DFT results

Crystal	Case	Theory	Remark	Result
a free-standing (-101) film of 8 cation layers cut from monoclinic (P21/c) Hf0.5Zr0.5O2	Hf and Zr in alternate planes, with 3 HF taken up on each face per 35 Å² cell	r2SCAN+rVV10	not checked against measurements	separation of cation layers 1 and 2 (layer 1 outermost, mean of the two faces) 1.977 angstrom; separation of cation layers 2 and 3 (layer 1 outermost, mean of the two faces) 1.992 angstrom; separation of cation layers 3 and 4 (layer 1 outermost, mean of the two faces) 1.980 angstrom; separation of cation layers 4 and 5 (layer 1 outermost, mean of the two faces) 1.978 angstrom
vacuum-separated HfO2 (-101) slab containing 8 cation layers and constructed from the monoclinic structure (space group P21/c)	with 2 H2O taken up on each face per 35 Å² cell	r2SCAN+rVV10	not checked against measurements	separation of cation layers 1 and 2 (layer 1 outermost, mean of the two faces) 1.890 angstrom; separation of cation layers 2 and 3 (layer 1 outermost, mean of the two faces) 2.006 angstrom; separation of cation layers 3 and 4 (layer 1 outermost, mean of the two faces) 1.972 angstrom; separation of cation layers 4 and 5 (layer 1 outermost, mean of the two faces) 1.969 angstrom
free-standing rutile (P42/mnm) TiO2(100) slab with 6 cation layers	2×2 cell, with 1 × (O replaced by 2 F) on each face per 54 Å² cell	r2SCAN+rVV10	not checked against measurements	separation of cation layers 1 and 2 (layer 1 at the face with the higher vacuum level) 2.379 angstrom; separation of cation layers 2 and 3 (layer 1 at the face with the higher vacuum level) 2.331 angstrom; separation of cation layers 3 and 4 (layer 1 at the face with the higher vacuum level) 2.281 angstrom; separation of cation layers 4 and 5 (layer 1 at the face with the higher vacuum level) 2.331 angstrom; separation of cation layers 5 and 6 (layer 1 at the face with the higher vacuum level) 2.384 angstrom
a free-standing (10-10) film of 12 cation layers cut from α (corundum, R-3c) Al2O3	indexed on a 4.8 × 4.8 × 13.0 Å cell, at +2% biaxial strain, bare	r2SCAN+rVV10	not checked against measurements	separation of cation layers 1 and 2 (layer 1 outermost, mean of the two faces) 0.925 angstrom; separation of cation layers 2 and 3 (layer 1 outermost, mean of the two faces) 1.579 angstrom; separation of cation layers 3 and 4 (layer 1 outermost, mean of the two faces) 1.276 angstrom; separation of cation layers 4 and 5 (layer 1 outermost, mean of the two faces) 1.389 angstrom; separation of cation layers 5 and 6 (layer 1 outermost, mean of the two faces) 1.337 angstrom; separation of cation layers 6 and 7 (layer 1 outermost, mean of the two faces) 1.370 angstrom
slab model of the orthorhombic Pca21 ZrO2 (110) surface (free-standing, 8 cation layers)	polar axis c, with 3 × (O added as a peroxide) on each face per 37 Å² cell	r2SCAN+rVV10	not checked against measurements	separation of cation layers 1 and 2 (layer 1 outermost, mean of the two faces) 1.602 angstrom; separation of cation layers 2 and 3 (layer 1 outermost, mean of the two faces) 2.046 angstrom; separation of cation layers 3 and 4 (layer 1 outermost, mean of the two faces) 1.605 angstrom; separation of cation layers 4 and 5 (layer 1 outermost, mean of the two faces) 2.046 angstrom
a free-standing (11-20) film of 10 cation layers cut from wurtzite (P63mc) GaN	with 4 H2O taken up on each face per 29 Å² cell	r2SCAN+rVV10	not checked against measurements	separation of cation layers 1 and 2 (layer 1 outermost, mean of the two faces) 2.346 angstrom; separation of cation layers 2 and 3 (layer 1 outermost, mean of the two faces) 1.591 angstrom; separation of cation layers 3 and 4 (layer 1 outermost, mean of the two faces) 1.593 angstrom; separation of cation layers 4 and 5 (layer 1 outermost, mean of the two faces) 1.588 angstrom; separation of cation layers 5 and 6 (layer 1 outermost, mean of the two faces) 1.593 angstrom
freestanding (10-10)-oriented film of wurtzite AlN (P63mc, 4 cation layers thick)	bare	r2SCAN+rVV10	not checked against measurements	separation of cation layers 1 and 2 (layer 1 outermost, mean of the two faces) 2.611 angstrom; separation of cation layers 2 and 3 (layer 1 outermost, mean of the two faces) 2.664 angstrom
a free-standing (110) film of 8 cation layers cut from zinc blende (F-43m) ZnO	indexed on a 4.5 × 4.5 × 4.5 Å cell, bare	r2SCAN+rVV10	not checked against measurements	separation of cation layers 1 and 2 (layer 1 outermost, mean of the two faces) 1.323 angstrom; separation of cation layers 2 and 3 (layer 1 outermost, mean of the two faces) 1.685 angstrom; separation of cation layers 3 and 4 (layer 1 outermost, mean of the two faces) 1.570 angstrom; separation of cation layers 4 and 5 (layer 1 outermost, mean of the two faces) 1.637 angstrom